crystal & space group & system & method & remark & result \\
\hline
Ge5S2SeTe2 & Cm & (010) surface, 4.0 Å film & HSE06 & - & ionization potential 5.32 eV \\
monoclinic InMnF$_{3}$ & C2/m & - & r2SCAN & not the ground state & energy of formation -2.41 eV per atom \\
GeSi7 & Pmma & neutral Ge-on-Si antisite (site 2 of 5), 32-atom cell & GFN1-xTB (tight binding) & - & calculated widest gap near the Fermi level 0.436 eV; calculated gap between filled and empty levels 0.436 eV \\
cubic BaPtGa & P2$_{1}$3 & - & PET-OMat-S (machine-learned potential) & - & volume 27.7 Å³ per atom \\
tetragonal PtAu$_{8}$(001) & I4/mmm & 8.1 Å slab & PBEsol & - & surface energy 1.30 J/m² \\
orthorhombic YAlC & Cmcm & substitutional Ge on the Al site (Ge$_\text{Al}$), 1 of 12 replaced & r2SCAN & - & lattice constant a 3.397 Å; lattice constant b 11.40 Å; lattice constant c 5.063 Å; mean distance from the doped site to its 2 nearest neighbours 2.071 Å; change in volume per atom -0.315 % \\
MgYPt$_{2}$ & - & thin film exposing the (110) face, roughly 7 Å in thickness, outermost Mg sites occupied by In & HSE03+SOC & - & work function 3.95 eV \\
rhombohedral Al$_{4}$Hf$_{2}$ZrC$_{6}$ & R3m & substitutional B on the C site (B$_\text{C}$) (site 2 of 6), 1 of 24 replaced & HSE06 & doubtful: it includes the strain energy of another functional's geometry & substitution energy 2.42 eV \\
CuGe2As3 & Imm2 & (010) surface, 17.7 Å film & r2SCAN & - & surface energy 0.75 J/m² \\
monoclinic ordered W$_{0.25}$Mo$_{0.75}$S$_{0.5}$Te$_{1.5}$ & Cm & neutral vacant S site (Va$_\text{S}$) (next to 3 Mo), 24-atom supercell, referenced to the pure elements & r²SCAN+rVV10 & - & defect formation energy 3.75 eV \\
RhCo6Pt & P4/mmm & Cu substituting for Pt, 1 in 4 & BEEF-vdW & - & density of states within about 0.4 eV of the Fermi level 1.188 states/eV per atom; spin polarisation near the Fermi level -56.01 %; net spin moment of the cell 45.18 μB; largest spin moment on one atom 1.742 μB \\
Sc3CoZn2 & P4/mmm & - & r2SCAN & - & bulk modulus 87 GPa \\
Rb5Cl4I & C2/m & (010) surface, 9.4 Å film & HSE12 & - & ionization potential 6.08 eV \\
TiTaMo2 & P4mm & (110) surface, 6.7 Å film & HISS & doubtful: it includes the strain energy of another functional's geometry & surface energy 2.95 J/m² \\
monoclinic ordered Ba$_{2}$AsCl$_{0.5}$I$_{0.5}$ & P2/m & substitutional Se on the Cl site (Se$_\text{Cl}$), 1 of 4 replaced & HSE12s & - & calculated widest gap near the Fermi level 1.094 eV; calculated gap between filled and empty levels 0.499 eV; net spin moment of the cell 1 μB; largest spin moment on one atom 0.514 μB \\
Sr2ZnPBi & Cmc21 & - & HSE06 & - & calculated band gap 0.27 eV \\
orthorhombic La$_{3}$Pd(100) & Pnma & 7.2 Å slab & HSE06 & doubtful: it includes the strain energy of another functional's geometry & surface energy 0.83 J/m² \\
tetragonal ScMo$_{2}$Al$_{4}$(101) & I4/mmm & 12.3 Å slab & LDA & doubtful: it includes the strain energy of another functional's geometry & surface energy 2.02 J/m² \\
In6Al3GaP10 & Pm & - & PBEsol & - & mean distance from Al to its 4 nearest neighbours 2.414 Å; mean distance from Ga to its 4 nearest neighbours 2.414 Å \\
orthorhombic MgHgZnS$_{3}$(100) & Imm2 & 7.9 Å slab & PBEsol & - & calculated smallest direct gap 1.563 eV \\
orthorhombic Co$_{3}$Si(100) & Pmmn & 4.0 Å slab & r²SCAN+rVV10 & - & density of states within about 0.2 eV of the Fermi level 0.842 states/eV per atom; spin polarisation near the Fermi level -39.95 %; largest spin moment on one atom 1.919 μB \\
monoclinic Ba$_{3}$In$_{2}$P$_{4}$ & C2/c & - & HSE06 & - & calculated widest gap near the Fermi level 1.840 eV; calculated gap between filled and empty levels 1.840 eV \\
trigonal Ta$_{2}$Nb$_{2}$CN$_{3}$ & P$\bar{3}$m1 & - & r²SCAN+SOC & - & density of states within about 0.2 eV of the Fermi level 0.371 states/eV per atom \\
tetragonal WV$_{2}$O$_{6}$(100) & P4$_{2}$/mnm & 4.6 Å slab & PBEsol & - & density of states within about 0.2 eV of the Fermi level 0.379 states/eV per atom; spin polarisation near the Fermi level 72.02 %; largest spin moment on one atom 1.323 μB \\
Na4UO5 & I4/m & V substituting for U, 1 in 4 & TASK & - & calculated widest gap near the Fermi level 2.031 eV; calculated gap between filled and empty levels 0.463 eV \\
triclinic TaW$_{3}$S$_{5}$Se$_{3}$ & P1 & substitutional Br on the Se site (Br$_\text{Se}$) (site 3 of 3), 1 of 6 replaced & rev-vdW-DF2 & - & density of states within about 0.4 eV of the Fermi level 0.247 states/eV per atom \\
CsCl-type VTc(110) & - & 6.3 Å slab & HSE06 & - & density of states within about 0.2 eV of the Fermi level 0.591 states/eV per atom \\
hexagonal TiNbAl(11$\bar{2}$0) & P6$_{3}$/mmc & 9.2 Å slab & WC & - & density of states within about 0.2 eV of the Fermi level 1.015 states/eV per atom \\
orthorhombic B$_{3}$N$_{2}$P & C222 & substitutional O on the N site (O$_\text{N}$) (site 3 of 3), 1 of 8 replaced & SevenNet-l3i5 (machine-learned potential) & - & substitution energy -0.87 eV \\
orthorhombic Ta$_{2}$CoIrGe$_{2}$ & Cmm2 & - & PBEsol & - & volume 17.2 Å³ per atom \\
hexagonal NbSe$_{2}$ & P6$_{3}$/mmc & substitutional Pt on the Nb site (Pt$_\text{Nb}$) (site 2 of 2), 1 of 16 replaced & optB86b-vdW & doubtful: it includes the strain energy of another functional's geometry & substitution energy 2.15 eV \\
tetragonal ordered InP$_{0.8}$As$_{0.2}$(100) & I$\bar{4}$ & 18.7 Å slab & HLE16 & - & electron affinity 4.33 eV \\